1. Ca2GaAl (Cmcm): PBEsol K_0 44 GPa
2. In4As3Bi (P-43m, cubic): r2SCAN K_0 51 GPa
3. CuAgAl2Br8 (C2, monoclinic): PBEsol (remark: doubtful: it relaxed to a cell whose proportions differ from the given one's by over 8%) K_0 8 GPa
4. PtPb2 (Fm-3m, cubic): PBEsol K_0 83 GPa
5. TiAl7 (P2/m): PET-OMAD-S (machine-learned potential) K_0 89 GPa
6. Cd4HgS4Te (I-4m2, tetragonal): PBEsol K_0 56 GPa
7. Ru2PtCuAl4 (C222): MACE-MPA-0 (machine-learned potential) K_0 168 GPa
8. Pd2PtAu (P4/mmm): EAM (force field) K_0 205 GPa
9. InGa3N3As (P3m1, trigonal): PET-OMat-S (machine-learned potential) K_0 107 GPa
10. BaWF6 (Fm-3m): LDA K_0 61 GPa
11. TiNi4Pt (F-43m, cubic): EAM (force field) K_0 188 GPa
12. TaZnGaGe (I-4m2, tetragonal): HSE06 K_0 140 GPa